We ran DFT-HSE06 on tetragonal ordered CdSn0.5Si0.5As2 [#82] and found that its calculated E_gap is 0.92 eV.